Computed values

## Fe9Sn in No. 166
DFT (r2SCAN) results
mass density: 7.76 g/cm³
energy relative to competing phases: 231 meV/atom
energy of cohesion: 4.29 eV atom⁻¹
Fermi-level density of states: 0.48 per eV per atom

## KBiRe2O6 in No. 31
hybrid DFT (HSE06) results
calculated electronic band gap: 1.46 eV